{"formula": "gaseous TiF2(NH3)", "case": "name: amminedifluorotitanium", "xc": "ωB97M-V//ωB97X-D3(BJ)", "remark": "not checked against measurements", "vertical ionisation energy (VIE) [eV]": 6.68, "adiabatic ionization energy [eV]": 6.44}
{"formula": "gaseous PH2Ph", "case": "name: phenylphosphine", "xc": "ωB97M-V//ωB97X-D3(BJ)", "remark": "not checked against measurements", "vertical ionisation energy (VIE) [eV]": 9.22, "adiabatic ionization energy [eV]": 8.33}
{"formula": "gaseous FeI(CO)", "case": "name: carbonyliodoiron", "xc": "ωB97M-V//ωB97X-D3(BJ)", "remark": "not checked against measurements", "vertical ionisation energy (VIE) [eV]": 8.44, "adiabatic ionization energy [eV]": 8.02}
{"formula": "gaseous SiCl2Br2", "case": "name: dibromodichlorosilane", "xc": "ωB97M-V//ωB97X-D3(BJ)", "vertical ionisation energy (VIE) [eV]": 10.94, "adiabatic ionization energy [eV]": 10.45}
{"formula": "gaseous CuS", "case": "name: copper monosulfide", "xc": "PBE0-D3(BJ)//ωB97X-D3(BJ)", "remark": "not checked against measurements", "vertical ionisation energy (VIE) [eV]": 8.57, "adiabatic ionization energy [eV]": 8.58, "electron affinity (vertical) [eV]": 1.90, "adiabatic electron affinity (AEA) [eV]": 1.91, "VDE (anion) [eV]": 1.90}
{"formula": "gaseous GaCl2(OiPr)", "case": "name: dichloro(isopropoxo)gallium", "xc": "PBE0-D3(BJ)//ωB97X-D3(BJ)", "remark": "not checked against measurements", "vertical ionisation energy (VIE) [eV]": 10.21, "electron affinity (vertical) [eV]": 0.21, "adiabatic electron affinity (AEA) [eV]": 1.54, "VDE (anion) [eV]": 2.97}
{"formula": "gaseous Cu(acac)(NH3)", "case": "name: (acetylacetonato)(ammine)copper", "xc": "ωB97M-V//ωB97X-D3(BJ)", "remark": "not checked against measurements; the double hybrid and the other functionals disagree", "vertical ionisation energy (VIE) [eV]": 7.03, "adiabatic ionization energy [eV]": 6.58}
{"formula": "gaseous SbClBr2", "case": "name: dibromochloroantimony", "xc": "PBE0-D3(BJ)//ωB97X-D3(BJ)", "remark": "not checked against measurements", "vertical ionisation energy (VIE) [eV]": 9.97, "adiabatic ionization energy [eV]": 9.81, "electron affinity (vertical) [eV]": 0.67, "adiabatic electron affinity (AEA) [eV]": 2.02, "VDE (anion) [eV]": 3.60}
{"formula": "gaseous c-C4H2F4", "case": "name: 3,3,4,4-tetrafluorocyclobutene", "xc": "B2GP-PLYP-D3(BJ)//ωB97X-D3(BJ)", "vertical ionisation energy (VIE) [eV]": 11.91, "adiabatic electron affinity (AEA) [eV]": 0.01}
{"formula": "gaseous Si(iPr)F2", "case": "name: difluoro(isopropyl)silicon", "xc": "r²SCAN-D4//ωB97X-D3(BJ)", "remark": "not checked against measurements", "vertical ionisation energy (VIE) [eV]": 8.53, "adiabatic ionization energy [eV]": 7.50, "electron affinity (vertical) [eV]": 0.83, "VDE (anion) [eV]": 1.99}
{"formula": "gaseous HfH(NMe2)3", "case": "name: tris(dimethylamido)hydridohafnium", "xc": "ωB97M-V//ωB97X-D3(BJ)", "remark": "not checked against measurements", "vertical ionisation energy (VIE) [eV]": 8.10, "adiabatic ionization energy [eV]": 7.41}
{"formula": "gaseous Fe(CO)(NO)2", "case": "name: carbonyldinitrosyliron", "xc": "B2GP-PLYP-D3(BJ)//ωB97X-D3(BJ)", "remark": "not checked against measurements", "vertical ionisation energy (VIE) [eV]": 7.75, "adiabatic ionization energy [eV]": 7.56, "electron affinity (vertical) [eV]": 0.70, "adiabatic electron affinity (AEA) [eV]": 1.24, "VDE (anion) [eV]": 1.29}
{"formula": "gaseous Pt(MeCp)", "case": "name: (methylcyclopentadienyl)platinum", "xc": "B2GP-PLYP-D3(BJ)//ωB97X-D3(BJ)", "remark": "not checked against measurements", "vertical ionisation energy (VIE) [eV]": 6.98, "electron affinity (vertical) [eV]": 1.42, "adiabatic EA (anion rearranges during geometry optimization) [eV]": 1.61}
{"formula": "gaseous GeH3(iPr)", "case": "name: isopropylgermane", "xc": "B2GP-PLYP-D3(BJ)//ωB97X-D3(BJ)", "remark": "not checked against measurements", "vertical ionisation energy (VIE) [eV]": 10.04, "adiabatic ionization energy [eV]": 8.97}
{"formula": "gaseous Ga(OAc)3", "case": "name: tris(acetato)gallium", "xc": "B2GP-PLYP-D3(BJ)//ωB97X-D3(BJ)", "remark": "not checked against measurements", "vertical ionisation energy (VIE) [eV]": 10.57, "adiabatic ionization energy (AIE) including structural rearrangement of the cation [eV]": 9.60, "adiabatic EA (anion rearranges during geometry optimization) [eV]": 0.48, "vertical detachment energy of the rearranged negative ion [eV]": 3.21}
{"formula": "gaseous NbMe3", "case": "name: trimethylniobium", "xc": "B2GP-PLYP-D3(BJ)//ωB97X-D3(BJ)", "remark": "not checked against measurements", "vertical ionisation energy (VIE) [eV]": 6.88, "adiabatic ionization energy [eV]": 6.33, "electron affinity (vertical) [eV]": 0.38, "adiabatic electron affinity (AEA) [eV]": 0.66, "VDE (anion) [eV]": 0.88}
{"formula": "gaseous SbO(OH)", "case": "name: hydroxooxoantimony", "xc": "ωB97M-V//ωB97X-D3(BJ)", "remark": "not checked against measurements", "vertical ionisation energy (VIE) [eV]": 10.05, "adiabatic ionization energy [eV]": 9.69, "electron affinity (vertical) [eV]": 1.12, "adiabatic electron affinity (AEA) [eV]": 1.34, "VDE (anion) [eV]": 1.47}
{"formula": "gaseous Ru(allyl)Cl(CO)2", "case": "name: (allyl)dicarbonylchlororuthenium", "xc": "B2GP-PLYP-D3(BJ)//ωB97X-D3(BJ)", "remark": "not checked against measurements", "vertical ionisation energy (VIE) [eV]": 9.00, "adiabatic ionization energy [eV]": 8.38, "electron affinity (vertical) [eV]": 1.58, "adiabatic electron affinity (AEA) [eV]": 2.03, "VDE (anion) [eV]": 2.44}
{"formula": "gaseous ZnH(SiH3)", "case": "name: hydrido(silyl)zinc", "xc": "CCSD(T)//ωB97X-D3(BJ)", "remark": "not checked against measurements", "vertical ionisation energy (VIE) [eV]": 9.61, "adiabatic ionization energy [eV]": 9.05, "adiabatic electron affinity (AEA) [eV]": 0.04, "VDE (anion) [eV]": 0.69}
{"formula": "gaseous SnMe(OH)2", "case": "name: dihydroxo(methyl)tin", "xc": "B2GP-PLYP-D3(BJ)//ωB97X-D3(BJ)", "remark": "not checked against measurements", "vertical ionisation energy (VIE) [eV]": 8.12, "adiabatic ionization energy [eV]": 7.19, "electron affinity (vertical) [eV]": 1.66, "adiabatic electron affinity (AEA) [eV]": 2.29, "VDE (anion) [eV]": 2.75}
{"formula": "gaseous LaMe2", "case": "name: dimethyllanthanum", "xc": "CCSD(T)//ωB97X-D3(BJ)", "remark": "not checked against measurements", "vertical ionisation energy (VIE) [eV]": 5.34, "adiabatic ionization energy [eV]": 5.21, "electron affinity (vertical) [eV]": 0.96, "adiabatic electron affinity (AEA) [eV]": 1.01, "VDE (anion) [eV]": 1.01}
{"formula": "gaseous InMePh", "case": "name: methyl(phenyl)indium", "xc": "B2GP-PLYP-D3(BJ)//ωB97X-D3(BJ)", "remark": "not checked against measurements", "vertical ionisation energy (VIE) [eV]": 6.78, "adiabatic ionization energy [eV]": 5.72, "electron affinity (vertical) [eV]": 1.07, "adiabatic electron affinity (AEA) [eV]": 1.54, "VDE (anion) [eV]": 1.84}
{"formula": "gaseous SiF2(OtBu)", "case": "name: (tert-butoxo)difluorosilicon", "xc": "r²SCAN-D4//ωB97X-D3(BJ)", "remark": "not checked against measurements", "vertical ionisation energy (VIE) [eV]": 8.90, "adiabatic ionization energy [eV]": 7.53, "electron affinity (vertical) [eV]": 0.84, "adiabatic electron affinity (AEA) [eV]": 1.73, "VDE (anion) [eV]": 2.63}
{"formula": "gaseous VCl2", "case": "name: vanadium dichloride", "xc": "CCSD(T)//ωB97X-D3(BJ)", "remark": "not checked against measurements", "vertical ionisation energy (VIE) [eV]": 9.46, "adiabatic ionization energy [eV]": 9.09, "electron affinity (vertical) [eV]": 1.29, "adiabatic electron affinity (AEA) [eV]": 1.42, "VDE (anion) [eV]": 1.73}
{"formula": "gaseous pyridine", "xc": "PBE0-D3(BJ)//ωB97X-D3(BJ)", "vertical ionisation energy (VIE) [eV]": 9.49, "adiabatic ionization energy [eV]": 8.94}
{"formula": "gaseous BCl2(NMe2)", "case": "name: dichloro(dimethylamino)borane", "xc": "B2GP-PLYP-D3(BJ)//ωB97X-D3(BJ)", "vertical ionisation energy (VIE) [eV]": 9.61}
{"formula": "gaseous ZnMe(OCH2CF3)", "case": "name: methyl(2,2,2-trifluoroethoxo)zinc", "xc": "r²SCAN-D4//ωB97X-D3(BJ)", "remark": "not checked against measurements", "vertical ionisation energy (VIE) [eV]": 9.75, "adiabatic ionization energy [eV]": 9.48, "adiabatic electron affinity (AEA) [eV]": 0.26, "VDE (anion) [eV]": 1.33}
{"formula": "gaseous B(CH2Ph)Cl2", "case": "name: (benzyl)dichloroborane", "xc": "B2GP-PLYP-D3(BJ)//ωB97X-D3(BJ)", "vertical ionisation energy (VIE) [eV]": 8.96, "adiabatic ionization energy [eV]": 8.71}
{"formula": "gaseous CdF2", "case": "name: cadmium difluoride", "xc": "ωB97M-V//ωB97X-D3(BJ)", "vertical ionisation energy (VIE) [eV]": 13.10}
{"formula": "gaseous MoF3Cl", "case": "name: chlorotrifluoromolybdenum", "xc": "r²SCAN-D4//ωB97X-D3(BJ)", "remark": "not checked against measurements", "vertical ionisation energy (VIE) [eV]": 9.30, "adiabatic ionization energy [eV]": 9.03, "electron affinity (vertical) [eV]": 0.88, "adiabatic electron affinity (AEA) [eV]": 2.24, "VDE (anion) [eV]": 3.56}
{"formula": "gaseous C2H5", "case": "name: ethyl radical", "xc": "CCSD(T)//ωB97X-D3(BJ)", "remark": "not checked against measurements", "vertical ionisation energy (VIE) [eV]": 8.54}
{"formula": "gaseous InMe2Cl", "case": "name: chlorodimethylindium", "xc": "r²SCAN-D4//ωB97X-D3(BJ)", "remark": "not checked against measurements", "vertical ionisation energy (VIE) [eV]": 9.26, "adiabatic ionization energy [eV]": 8.69, "adiabatic electron affinity (AEA) [eV]": 0.92, "VDE (anion) [eV]": 1.76}